cubic Al₂Er in Fd3̄m, No. 227 | DFT (r2SCAN) | volume 19.6 Å³ per atom
tetragonal PtIr₂Zr in P4/mmm, No. 123 | DFT (r2SCAN) | volume 15.7 Å³ per atom
cubic Cu₂Ni₆N in Fm3̄m, No. 225 | DFT (r2SCAN) | volume 10.2 Å³ per atom
tetragonal Pd₉FeSc₂ in P4/mmm, No. 123 | DFT (r2SCAN) | volume 15.3 Å³ per atom
monoclinic SnRh₂Ca₂ in C2/c, No. 15 | DFT (r2SCAN) | volume 22.1 Å³ per atom
Cs2BaPb2Se4 in C2/m | r2SCAN+rVV10 | volume 37.2 Å³ per atom
orthorhombic ZrInFeSe₃ in Cmcm, No. 63 | DFT (r2SCAN) | volume 23.7 Å³ per atom
AgScCr2O7 in C2 | r2SCAN+U | volume 13.4 Å³ per atom
triclinic K₂Mo₂O₃(O₂)₄·4H₂O in P1̄, No. 2 | DFT (r2SCAN) | volume 11.8 Å³ per atom
hexagonal Zr₄C₂AsS in P6̄m2, No. 187 | DFT (r2SCAN) | volume 16.0 Å³ per atom
trigonal RuSnBaO₆ in P3̄1c, No. 163 | DFT (r2SCAN) | volume 15.6 Å³ per atom
monoclinic HfRb₂Cl₄F₂ in C2/m, No. 12 | r2SCAN+rVV10 | volume 24.4 Å³ per atom
CuMg2WO6 in P1 | r2SCAN+U | volume 11.0 Å³ per atom
triclinic TaCuO₃F in P1̄, No. 2 | DFT (r2SCAN) | volume 12.5 Å³ per atom
orthorhombic MnTmO₃ | r2SCAN+U | volume 11.0 Å³ per atom
rhombohedral UCe₃Li₄Se₈ in R3̄m, No. 166 | DFT (r2SCAN) | volume 25.3 Å³ per atom